Simulation summary

crystal  space group  case  theory  result  measured
Ni-Zn compound Ni₃Zn₄  P6₃/m, No. 176  -  r2SCAN+SOC  density of states N(E) averaged over approximately E_F ± 0.4 eV 0.548 states/eV per atom  -
lead manganese bromide PbMn₂Br₆  C2/m, No. 12  -  PBEsol+DMFT  largest long-lived d-shell local moment in the paramagnetic state 4.874 Bohr magnetons; highest instantaneous on-site magnetic moment of the d electrons 4.887 Bohr magnetons  -
C40 WSi₂  -  -  r2SCAN  lattice constant a 4.580 Å; cell parameter along the c axis 6.609 Å  a = 4.614, c = 6.414 Å (CrSi2 type, hexagonal, 300 K)
Nb-Pd-Zn compound NbPd₆Zn  P4/mmm, No. 123  neutral Nb-on-Zn antisite defect (Nb_Zn), supercell size: 32 atoms, reference: pure elements  PBEsol  E_f -0.22 eV  -